First-principles data

NbPt₄Se₈Te₂ (P3m1, No. 156) was studied in rVV10, where its density equals 8.369 g/cm³, its mean distance to the nearest neighbour equals 2.615 Å, its lattice constant a equals 3.822 Å, its lattice constant c equals 27.61 Å and its mean distance from the Nb site to its 6 nearest neighbours equals 2.777 Å.

Within DFT (PBEsol), Mn₂PdAl₃ (P4/mmm, No. 123) (magnetic moments reversed on every other (110) plane) is found to have a density of 6.212 g/cm³ and a mean distance to the nearest neighbour of 2.578 Å.

C₁₇H₁₅PO₄ (P1, No. 1) was studied in r2SCAN+D3(BJ), where its density equals 1.522 g/cm³, its mean distance to the nearest neighbour equals 1.142 Å, its lattice constant a equals 5.482 Å, its lattice constant b equals 7.689 Å, its lattice constant c equals 8.445 Å and its mean distance from the P site to its 2 nearest neighbours equals 1.472 Å.

Mn3PbGe2 (P6/mmm) was studied in DFT (PBEsol), where its density equals 9.071 g/cm³, its mean distance to the nearest neighbour equals 2.503 Å, its lattice constant a equals 5.306 Å, its lattice constant c equals 3.884 Å and its mean distance from the Pb site to its 6 nearest neighbours equals 2.653 Å.

CsGeBiCl₆ (P312, No. 149) was studied in DFT (PBEsol), where its density equals 3.253 g/cm³, its mean distance to the nearest neighbour equals 2.756 Å, its lattice constant a equals 6.960 Å, its lattice constant c equals 7.631 Å and its mean distance from the Cl site to its 2 nearest neighbours equals 2.688 Å.

Within rev-vdW-DF2, ordered Hf₀.₅Zr₀.₅SnS₂Se₂ (C2/m, No. 12) is found to have a density of 5.510 g/cm³, a mean distance to the nearest neighbour of 2.638 Å, a lattice constant a of 24.77 Å, a lattice constant b of 3.722 Å, a lattice constant c of 6.441 Å and a β of the conventional cell of 105.0 °.

Within DFT (r2SCAN), MgTi₂N (C2/m, No. 12) is found to have a density of 3.812 g/cm³, a mean distance to the nearest neighbour of 2.304 Å, a lattice constant a of 5.216 Å, a lattice constant b of 3.079 Å, a lattice constant c of 7.583 Å and a β of the conventional cell of 106.5 °.

C₁₆H₁₂N₈Te₂ (P1̄, No. 2) was studied in HSE06+D3, where its density equals 2.171 g/cm³, its mean distance to the nearest neighbour equals 1.204 Å, its lattice constant a equals 5.819 Å, its lattice constant b equals 7.934 Å, its lattice constant c equals 9.961 Å and its mean distance from the Te site to its 2 nearest neighbours equals 2.075 Å.